DFT results

Q: What does r²SCAN+rVV10 give for Lu3SeS2 (space group P-3m1)?
A: The ΔEf is -2.01 eV/atom.

Task: estimate the r2SCAN result for Rb2TiO3 (space group Cmce).
Answer: ΔEf -2.62 eV/atom